DFT results

[HSE06] zinc-blende SiGe, B_Ge-V_Si, an ordered alloy, charge 0, spin 1/2, about Cs symmetry, nucleus: B with 3 Si at 2.03 Å, part of the defect, 4.38 Å from the atom with the most spin (remark: in a test radical the isotropic part was over 25% off the all-electron value): a_iso(¹¹B) = 0.04 MHz, A_dip(¹¹B) (A∥ = A_iso + 2A_dip) = 0.49 MHz